According to SevenNet-l3i5+D3(BJ) (machine-learned potential), CdMgS2 (I-42d) has a cell volume per atom of 24 Å3/atom.

According to DFT-PBEsol, Cs2NaInF6 (Fm-3m) has a heat of formation of -2.8 eV per atom.

According to DFT-r2SCAN, Sm-type Li has an average DOS within approximately ±0.2 eV of the Fermi level of 0.460 states/eV per atom and a Fermi velocity averaged over the Fermi surface of 8.349 10⁵ m/s.

According to DFT-PBEsol, SnPtBi2O6 (R-3) has a D_calc of 9.622 g/cm^3, an average distance from each atom to its closest neighbor of 2.191 Å, a lattice constant a of 5.860 Å, a c-axis lattice parameter of 14.41 Å and an average distance from the Bi site to its 3 nearest neighbors of 2.353 Å.

According to rev-vdW-DF2, a sheet of Cl has a computed band-gap energy of 0.0 eV.

According to DFT-PBE, NiPdGe2 (P2_1/c) (under biaxial strain of +1.5% in the (001) plane) has an average DOS within approximately ±0.4 eV of the Fermi level of 0.352 states/eV per atom, an E_strain of 3.166 meV per atom and an avg. in-plane stress (+ = tension) of 2.107 GPa.

According to DFT-PBE, FeRuBi2O6 (R3) has a heat of formation of -1.0 eV per atom.

At the DFT-r2SCAN level, GeSi11 (R3) shows a me* of 0.27 mₑ.

According to DFT-PBE, Nb3TaC4 (P-6m2) (ε_biax = +2.4% in the (0001) plane, all other strains zero) has an average distance from each atom to its closest neighbor of 2.191 Å, a min. Ta–1NN distance of 2.191 Å and a maximum first-shell Ta–neighbour separation r_max of 2.209 Å.

At the DFT-PBEsol level, α-WO3 (P4/ncc) ([110] axis strained uniaxially by +1.5%) shows a mean lateral strain ε_lat of 0.309 %.

According to MACE-MPA-0 (machine-learned potential), B1 TaC has a heat of formation of -0.6 eV per atom. As measured, it has a formation enthalpy of -34.3 kcal/mol (298 K).

At the optB88-vdW level, Hf5S6Se2Te2 (Cm) ([100] axis strained uniaxially by +1%) (remark: doubtful) shows an average DOS within approximately ±0.4 eV of the Fermi level of 0.117 states/eV per atom.